DFT results

| Crystal | Space group | measured | Method | Enthalpy of formation [eV per atom] |
|---|---|---|---|---|
| LaPuOF5 | P-6m2 | - | r²SCAN | -4.06 |
| Ti3O | P6222 | - | r²SCAN | -1.49 |
| LiPbBr3 | Pnma | - | r2SCAN+rVV10 | -1.33 |
| Li9Ge2 | C2/m | - | r²SCAN | -0.29 |
| SbPO2F4 | C2 | - | r2SCAN+D4 | -2.47 |
| TlBaLuF6 | P-6 | - | r²SCAN | -3.74 |
| LiEu2Pt3 | R-3m | - | r²SCAN | -0.96 |
| TaNi2B2 | I4/mmm | - | r²SCAN | -0.55 |
| MnCr2O8 | P-3 | - | r2SCAN+rVV10 | -1.76 |
| Cs2K3AgAs2 | P63/mmc | - | r2SCAN+rVV10 | -0.47 |
| Os3Al2Ge3 | P-1 | - | r²SCAN | -0.23 |
| D03 LaMg3 | - | formation enthalpy -53.6 kJ/mol | r²SCAN | -0.15 |
| Mn2CoCuSb2 | I-42d | - | r²SCAN | -0.17 |
| CoVAsO6 | P42nm | - | GGA-PBE | -1.49 |
| Nb2CN | I-42m | - | r²SCAN | -0.89 |
| sodium antimony hexafluoride | Fm-3m | formation enthalpy -2060 kJ/mol (298 K) | HSE06 | -2.62 |
| Mg7Ni3O9 | P2/m | - | r²SCAN | -2.38 |
| beta-silver orthovanadate | - | - | r2SCAN+rVV10 | -1.23 |
| LiIn2AlF6 | Fm-3m | - | r²SCAN | -2.85 |
| NiTiAs2O6 | R3 | - | r2SCAN+rVV10 | -1.91 |
| tin difluoride | P41 | SnF2 (C2/c): formation enthalpy -648.5 kJ/mol (298.15 K) | HSE06+D3 | -2.26 |
| Sr2MnWO6 | P21/c | - | r2SCAN+U | -2.79 |
| Na2AgF4 | Cmce | - | r²SCAN | -2.13 |
| Cr3GaH | Pm-3m | - | GGA-PBEsol | 0.04 |